Simulation summary

With LDA, we obtain for Mn2Co4AlGe (space group P4/mmm) an electronic density of states near the Fermi level (within about 0.2 eV) of 0.419 states/eV per atom, a spin polarization around the Fermi energy of 93.62 % and a highest spin moment of any atom of 2.726 Bohr magnetons.